Calculated properties

KMnSn3O8 (space group #8)
functional: r²SCAN+U
shortest Mn–O bond length: 1.90 angstrom
shortest Sn–O bond length: 1.96 angstrom
shortest K–O bond length: 2.86 angstrom